DFT results

Calculations on K2MgHfO4 in C2/m (+2% uniaxial strain along [001], other dimensions held) with DFT-PBE (remark: doubtful) yield a mh* (harmonic average over directions) of 2.093 m_0.